DFT results

- interstitial O at the 180° domain wall on (010) in polar orthorhombic (Pca21) Hf0.5Zr0.5O2, Pbca-type DW (tetragonal-mode reversal, no polar-layer shift), alternating (001) cation planes, charge state -2, defect site (0, 0, 0.5) of the nonpolar parent, 53 Å² of DW per defect: r2SCAN+rVV10 (remark: not checked against measurements; the defect partly reverses its neighbours; the defect changes its form as the wall passes; uncorrected for its images' field, which can attract the wall) magnitude of the defect energy difference between the two domains 0.000 eV
- Al substituting for Hf paired with an O vacancy at the 180° domain wall on (100) in polar orthorhombic (Pca2₁) Hf0.5Zr0.5O2, wall reversing the tetragonal pattern but preserving polar-layer alignment, cations ordered in alternating c planes, one defect pair per 51 Å² of wall, overall charge +1, nonpolar parent-cell positions (0, 0, 0) and (-0.25, -0.25, -0.25), oxygen site with 3-fold coordination: r2SCAN+rVV10 (remark: not checked against measurements; the defect changes its form as the wall passes; the defect's form is only metastable; uncorrected for its images' field, which can attract the wall) magnitude of the defect energy difference between the two domains 0.117 eV